At the HSE06+D3(BJ) level, PtTa2S4Se2 (space group C2/m) (remark: doubtful: it includes the strain energy of another functional's geometry) shows a formation enthalpy of -0.99 eV per atom.
At the SOGGA level, Nb2MoRu (space group P4/mmm) shows a DOS near EF (about ±0.4 eV) of 0.562 states/eV per atom.
At the HISS+SOC level, SrSnTeO6 (11-20) (space group P312) (film thickness 5.3 Å) shows a calculated lowest direct bandgap of 4.612 eV.
At the r²SCAN level, Si substituting for Al (next to 4 Al and 8 Ta) in Ta5Al3 (space group Cmmm) (1 in 12) shows a DOS near EF (about ±0.4 eV) of 0.517 states/eV per atom.